[HSE06 without spin-orbit coupling, at 300 K] InSbTe3 (space group R3m, rhombohedral), carriers: holes: density of states effective mass of holes m_dh from HSE06 neglecting spin-orbit interaction = 1.27 m_0